DFT results

Q: What does HSE06+rVV10 on r2SCAN+rVV10 geometries give for single Ti atom on freestanding 1H-MoSe$_{2}$ monolayer with two adjacent Se column vacancies (four Se atoms missing) (remark: the same calculation in r2SCAN+rVV10 missed its lab check)?
A: The E$_{b}$ at the lowest-energy site, relative to the free atom (positive = bound) is 5.36 eV, the energy at the penetration transition state, referenced to the free atom is -4.70 eV, the energy of the most strongly bound site measured from the adatom state on the pristine sheet is -3.50 eV and the energy at the through-sheet saddle point with respect to an adatom on the defect-free sheet is -2.84 eV.

Q: What does rev-vdW-DF2 on r2SCAN+rVV10 geometries give for one Ti atom on substrate-free monolayer 1H-WSe$_{2}$ with an isolated O_Se point defect in the top Se sublayer (remark: the same calculation in r2SCAN+rVV10 missed its lab check; a lower state that displaces an atom of the sheet isn't counted)?
A: The E$_{b}$ at the lowest-energy site, relative to the free atom (positive = bound) is 3.11 eV and the energy of the most strongly bound site measured from the adatom state on the pristine sheet is -1.36 eV.

Task: estimate the r2SCAN+rVV10 result for single Rh atom on freestanding 1H-MoSe$_{2}$ monolayer with two adjacent Se column vacancies (four Se atoms missing) (remark: this method missed its lab check).
Answer: E$_{b}$ at the lowest-energy site, relative to the free atom (positive = bound) 5.42 eV, energy at the penetration transition state, referenced to the free atom -5.05 eV, relative energy of the deepest site (zero: Rh atom in its bulk) 0.37 eV, energy of the penetration transition state referenced to bulk Rh 0.74 eV, energy of the most strongly bound site measured from the adatom state on the pristine sheet -2.72 eV and energy at the through-sheet saddle point with respect to an adatom on the defect-free sheet -2.36 eV

Q: What does RPBE on rescaled r2SCAN geometries give for the Ta_Al-O_i pair in Al (Fm-3m, #225) (108-site supercell, 3.49 Å apart, sharing 2 host neighbours, O beside 4 Al) (remark: not checked against measurements; takes r2SCAN's k-mesh correction, which is too large for this functional; the interaction reaches far, so further shells and periodic images may matter; may not be converged with the k-mesh)?
A: The E$_{bind}$ (> 0 attractive, < 0 repulsive) is -0.017 eV.

Q: What does HSE06+rVV10 on r2SCAN+rVV10 geometries give for single Zn atom on freestanding 1H-WSe$_{2}$ monolayer with two adjacent Se column vacancies (four Se atoms missing) (remark: the same calculation in r2SCAN+rVV10 missed its lab check)?
A: The E$_{b}$ at the lowest-energy site, relative to the free atom (positive = bound) is 1.52 eV, the energy at the penetration transition state, referenced to the free atom is -0.52 eV, the energy of the most strongly bound site measured from the adatom state on the pristine sheet is -1.30 eV and the energy at the through-sheet saddle point with respect to an adatom on the defect-free sheet is -0.30 eV.

Task: estimate the RPBE on rescaled r2SCAN geometries result for the Al-Al pair (Al on Cu's site) in Cu (Fm-3m) (108-site supercell) (remark: the same calculation in r2SCAN missed its lab check on indium's pairs in Cu and Ag; may not be converged with the k-mesh).
Answer: binding energy (most stable structure identified, positive for attraction and negative for repulsion) 0.013 eV

Q: What does r2SCAN+rVV10 give for isolated Li atom on defective free-standing ML 1T-HfS$_{2}$ (one V_S, upper S sublayer) (remark: this method missed its lab check; a site away from the opening is lower)?
A: The E$_{b}$ at the lowest-energy site, relative to the free atom (positive = bound) is 2.58 eV, the relative energy of the deepest site (zero: Li atom in its bulk) is -0.96 eV and the energy of the most strongly bound site measured from the adatom state on the pristine sheet is 0.25 eV.

Task: estimate the rev-vdW-DF2 on r2SCAN+rVV10 geometries result for a single Ti adatom on suspended graphene with a six-atom vacancy formed by removing one hexagonal ring (remark: the same calculation in r2SCAN+rVV10 missed its lab check).
Answer: E$_{b}$ at the lowest-energy site, relative to the free atom (positive = bound) 9.16 eV and energy of the most strongly bound site measured from the adatom state on the pristine sheet -7.40 eV

Task: estimate the r2SCAN+rVV10 result for one Pb atom on free-standing graphene with a trivacancy (remark: this method missed its lab check).
Answer: E$_{b}$ at the lowest-energy site, relative to the free atom (positive = bound) 3.87 eV, energy at the penetration transition state, referenced to the free atom -2.37 eV, relative energy of the deepest site (zero: Pb atom in its bulk) -0.77 eV, energy of the penetration transition state referenced to bulk Pb 0.73 eV, energy of the most strongly bound site measured from the adatom state on the pristine sheet -3.40 eV and energy at the through-sheet saddle point with respect to an adatom on the defect-free sheet -1.90 eV

Q: What does r2SCAN+rVV10 give for one Au atom on free-standing pristine monolayer 1H-MoTe2 (remark: this method missed its lab check)?
A: The E$_{b}$ at the lowest-energy site, relative to the free atom (positive = bound) is 1.39 eV, the energy at the penetration transition state, referenced to the free atom is 0.56 eV, the relative energy of the deepest site (zero: Au atom in its bulk) is 2.42 eV and the energy of the penetration transition state referenced to bulk Au is 4.37 eV.

Q: What does r2SCAN+rVV10 give for one Sb atom on free-standing monolayer 1H-WSe2 with two Se vacancies, one in each face and as close as they can be (remark: this method missed its lab check)?
A: The E$_{b}$ at the lowest-energy site, relative to the free atom (positive = bound) is 2.75 eV, the energy at the penetration transition state, referenced to the free atom is -0.18 eV, the relative energy of the deepest site (zero: Sb atom in its bulk) is 0.04 eV, the energy of the penetration transition state referenced to bulk Sb is 2.61 eV, the energy of the most strongly bound site measured from the adatom state on the pristine sheet is -2.50 eV and the energy at the through-sheet saddle point with respect to an adatom on the defect-free sheet is 0.07 eV.

Q: What does r2SCAN+rVV10 give for a single Zn atom on free-standing graphene with a divacancy, 4 rim atoms replaced by N and O in turn (remark: this method missed its lab check)?
A: The E$_{b}$ at the lowest-energy site, relative to the free atom (positive = bound) is 1.23 eV, the energy at the penetration transition state, referenced to the free atom is -0.71 eV, the relative energy of the deepest site (zero: Zn atom in its bulk) is 0.46 eV, the energy of the penetration transition state referenced to bulk Zn is 0.97 eV, the energy of the most strongly bound site measured from the adatom state on the pristine sheet is -1.08 eV and the energy at the through-sheet saddle point with respect to an adatom on the defect-free sheet is -0.57 eV.

Q: What does r2SCAN+rVV10 on rev-vdW-DF2 geometries give for one Ir atom on suspended single-layer 1H-TaS$_{2}$ with two vertically aligned S vacancies, one per face (remark: this method missed its lab check; noisy, as this method makes the sheet falsely magnetic)?
A: The E$_{b}$ at the lowest-energy site, relative to the free atom (positive = bound) is 8.38 eV, the energy at the penetration transition state, referenced to the free atom is -6.78 eV, the energy of the most strongly bound site measured from the adatom state on the pristine sheet is -3.24 eV and the energy at the through-sheet saddle point with respect to an adatom on the defect-free sheet is -1.64 eV.

Q: What does rev-vdW-DF2 on r2SCAN+rVV10 geometries give for one Au atom on free-standing monolayer 1H-MoS2 with one S vacancy in the upper face, at 4% biaxial tension (remark: the same calculation in r2SCAN+rVV10 missed its lab check)?
A: The E$_{b}$ at the lowest-energy site, relative to the free atom (positive = bound) is 3.42 eV, the energy at the penetration transition state, referenced to the free atom is 0.93 eV, the energy of the most strongly bound site measured from the adatom state on the pristine sheet is -2.48 eV and the energy at the through-sheet saddle point with respect to an adatom on the defect-free sheet is 1.86 eV.

Q: What does r2SCAN+rVV10 give for one Ag atom on ideal, vacancy-free freestanding monolayer graphene (remark: this method missed its lab check)?
A: The E$_{b}$ at the lowest-energy site, relative to the free atom (positive = bound) is 0.28 eV, the energy at the penetration transition state, referenced to the free atom is 10.97 eV, the relative energy of the deepest site (zero: Ag atom in its bulk) is 2.89 eV and the energy of the penetration transition state referenced to bulk Ag is 14.13 eV.

Q: What does RPBE on r2SCAN+rVV10 geometries give for one In atom on free-standing monolayer 1H-MoTe2 with one Mo vacancy (remark: the same calculation in r2SCAN+rVV10 missed its lab check)?
A: The E$_{b}$ at the lowest-energy site, relative to the free atom (positive = bound) is 2.41 eV, the energy at the penetration transition state, referenced to the free atom is -1.16 eV, the energy of the most strongly bound site measured from the adatom state on the pristine sheet is -1.81 eV and the energy at the through-sheet saddle point with respect to an adatom on the defect-free sheet is -0.56 eV.

Q: What does HSE06+rVV10 on r2SCAN+rVV10 geometries give for single Al atom on free-standing ML 1T-TiS$_{2}$ with a top-bottom S vacancy pair at the shortest possible separation (remark: the same calculation in r2SCAN+rVV10 missed its lab check; the empty opening is metastable)?
A: The E$_{b}$ at the lowest-energy site, relative to the free atom (positive = bound) is 3.25 eV, the energy at the penetration transition state, referenced to the free atom is -1.73 eV, the energy of the most strongly bound site measured from the adatom state on the pristine sheet is -0.20 eV and the energy at the through-sheet saddle point with respect to an adatom on the defect-free sheet is 1.32 eV.

Q: What does rev-vdW-DF2 on r2SCAN+rVV10 geometries give for single Rh atom on a suspended 1T-PtSe$_{2}$ monolayer containing a single Pt vacancy (remark: the same calculation in r2SCAN+rVV10 missed its lab check; a much deeper state that heals the lattice may be missing; a lower state that displaces an atom of the sheet isn't counted)?
A: The E$_{b}$ at the lowest-energy site, relative to the free atom (positive = bound) is 6.32 eV and the energy of the most strongly bound site measured from the adatom state on the pristine sheet is -2.99 eV.

Q: What does r2SCAN+rVV10 give for isolated Hf atom on defective free-standing ML 1T-ZrS$_{2}$ (one V_S, upper S sublayer) (remark: this method missed its lab check; a lower state that displaces an atom of the sheet isn't counted; a site away from the opening is lower)?
A: The E$_{b}$ at the lowest-energy site, relative to the free atom (positive = bound) is 5.82 eV, the relative energy of the deepest site (zero: Hf atom in its bulk) is 0.86 eV and the energy of the most strongly bound site measured from the adatom state on the pristine sheet is -0.30 eV.

Q: What does RPBE on r2SCAN+rVV10 geometries give for one Ca atom on suspended single-layer 1H-WS$_{2}$ with two vertically aligned S vacancies, one per face (remark: the same calculation in r2SCAN+rVV10 missed its lab check)?
A: The E$_{b}$ at the lowest-energy site, relative to the free atom (positive = bound) is 2.37 eV, the energy at the penetration transition state, referenced to the free atom is 5.20 eV, the energy of the most strongly bound site measured from the adatom state on the pristine sheet is -2.12 eV and the energy at the through-sheet saddle point with respect to an adatom on the defect-free sheet is 5.45 eV.

Q: What does HSE06-D3(BJ) on r2SCAN+rVV10 geometries give for a defect-free freestanding 1H-WS$_{2}$ monolayer with one S atom on it (remark: barely checked against measurements)?
A: The E$_{b}$ (most stable site, vs. free atom, positive when bound) is 1.93 eV.

Q: What does RPBE on r2SCAN+rVV10 geometries give for single Ru atom on freestanding monolayer h-BN with a tetravacancy (one B and its three nearest neighbours missing) (remark: the same calculation in r2SCAN+rVV10 missed its lab check)?
A: The E$_{b}$ at the lowest-energy site, relative to the free atom (positive = bound) is 3.34 eV and the energy of the most strongly bound site measured from the adatom state on the pristine sheet is -3.00 eV.

Task: estimate the HSE06+rVV10 on r2SCAN+rVV10 geometries result for one Rh atom on free-standing graphene with a trivacancy (remark: the same calculation in r2SCAN+rVV10 missed its lab check).
Answer: E$_{b}$ at the lowest-energy site, relative to the free atom (positive = bound) 7.09 eV and energy of the most strongly bound site measured from the adatom state on the pristine sheet -5.82 eV

Task: estimate the rev-vdW-DF2 on r2SCAN+rVV10 geometries result for Al on free-standing graphene with a 21.8° tilt GB (5-7 defects) (remark: the same calculation in r2SCAN+rVV10 missed its lab check).
Answer: E$_{b}$ at the lowest-energy site, relative to the free atom (positive = bound) 1.84 eV, energy at the penetration transition state, referenced to the free atom 3.54 eV, energy of the most strongly bound site measured from the adatom state on the pristine sheet -0.70 eV and energy at the through-sheet saddle point with respect to an adatom on the defect-free sheet 4.68 eV

Task: estimate the r2SCAN+rVV10 result for single Na atom on free-standing ML h-BN with an N-rich 5-7 tilt grain boundary (N-N bonds, misorientation 21.8°) (remark: this method missed its lab check).
Answer: E$_{b}$ at the lowest-energy site, relative to the free atom (positive = bound) 0.17 eV, energy at the penetration transition state, referenced to the free atom 5.03 eV, relative energy of the deepest site (zero: Na atom in its bulk) 0.96 eV, energy of the penetration transition state referenced to bulk Na 6.17 eV, energy of the most strongly bound site measured from the adatom state on the pristine sheet -0.03 eV and energy at the through-sheet saddle point with respect to an adatom on the defect-free sheet 5.17 eV

Q: What does rev-vdW-DF2 on r2SCAN+rVV10 geometries give for one Fe atom on free-standing monolayer 1H-MoTe2 with one Mo vacancy (remark: the same calculation in r2SCAN+rVV10 missed its lab check)?
A: The E$_{b}$ at the lowest-energy site, relative to the free atom (positive = bound) is 7.31 eV and the energy of the most strongly bound site measured from the adatom state on the pristine sheet is -5.83 eV.

Q: What does RPBE on r2SCAN+rVV10 geometries give for Sb adatom on a free-standing 1H-MoS$_{2}$ monolayer containing a single top-layer S vacancy (remark: the same calculation in r2SCAN+rVV10 missed its lab check)?
A: The E$_{b}$ at the lowest-energy site, relative to the free atom (positive = bound) is 2.33 eV, the energy at the penetration transition state, referenced to the free atom is 5.21 eV, the energy of the most strongly bound site measured from the adatom state on the pristine sheet is -2.53 eV and the energy at the through-sheet saddle point with respect to an adatom on the defect-free sheet is 5.01 eV.

Q: What does HSE06+rVV10 on r2SCAN+rVV10 geometries give for one Ti atom on free-standing monolayer 1H-MoS2 with three empty S columns about one ring (remark: the same calculation in r2SCAN+rVV10 missed its lab check)?
A: The E$_{b}$ at the lowest-energy site, relative to the free atom (positive = bound) is 5.60 eV, the energy at the penetration transition state, referenced to the free atom is -3.86 eV, the energy of the most strongly bound site measured from the adatom state on the pristine sheet is -3.38 eV and the energy at the through-sheet saddle point with respect to an adatom on the defect-free sheet is -1.64 eV.

Q: What does rev-vdW-DF2 give for one Ga atom on free-standing pristine monolayer 1H-TaS2 (remark: the same calculation in r2SCAN+rVV10 missed its lab check)?
A: The E$_{b}$ at the lowest-energy site, relative to the free atom (positive = bound) is 3.24 eV, the energy at the penetration transition state, referenced to the free atom is 1.44 eV, the relative energy of the deepest site (zero: Ga atom in its bulk) is -0.57 eV and the energy of the penetration transition state referenced to bulk Ga is 4.10 eV.

Task: estimate the r2SCAN+rVV10 result for lone hafnium adatom on suspended monolayer 1H-WS$_{2}$ with one W vacancy and its entire first S coordination shell of six atoms also vacant (remark: this method missed its lab check; the empty opening is metastable).
Answer: E$_{b}$ at the lowest-energy site, relative to the free atom (positive = bound) 9.41 eV, energy at the penetration transition state, referenced to the free atom -9.15 eV, relative energy of the deepest site (zero: Hf atom in its bulk) -2.73 eV, energy of the penetration transition state referenced to bulk Hf -2.46 eV, energy of the most strongly bound site measured from the adatom state on the pristine sheet -7.25 eV and energy at the through-sheet saddle point with respect to an adatom on the defect-free sheet -6.98 eV

Q: What does r2SCAN+rVV10 give for a single Ru atom on free-standing 1L 1H-MoS$_{2}$ with one S vacancy in the upper face at ε = +6% (biaxial tension) (remark: this method missed its lab check)?
A: The E$_{b}$ at the lowest-energy site, relative to the free atom (positive = bound) is 5.28 eV, the energy at the penetration transition state, referenced to the free atom is -4.20 eV, the relative energy of the deepest site (zero: Ru atom in its bulk) is 1.39 eV, the energy of the penetration transition state referenced to bulk Ru is 2.47 eV, the energy of the most strongly bound site measured from the adatom state on the pristine sheet is -2.03 eV and the energy at the through-sheet saddle point with respect to an adatom on the defect-free sheet is -0.94 eV.

Task: estimate the rev-vdW-DF2 on r2SCAN+rVV10 geometries result for lone V adatom on a suspended 1H-MoS$_{2}$ sheet, one layer thick, with a 21.8° tilt boundary of pentagons and heptagons with Mo-Mo bonds (remark: the same calculation in r2SCAN+rVV10 missed its lab check).
Answer: E$_{b}$ at the lowest-energy site, relative to the free atom (positive = bound) 5.20 eV, energy at the penetration transition state, referenced to the free atom -4.82 eV, energy of the most strongly bound site measured from the adatom state on the pristine sheet -2.54 eV and energy at the through-sheet saddle point with respect to an adatom on the defect-free sheet -2.16 eV